First-principles data

Calculations on K3B6O10Cl (R3m) (gap: HSE06, wavelength: 532, thickness: 500) with r²SCAN with independent particles and HSE06's gap yield a high-frequency dielectric constant ε∞ in the independent-particle approximation of 2.44.
Calculations on LiHgGaF6 (P-31c) with r²SCAN yield a net spin moment of 0.00 μ_B/atom.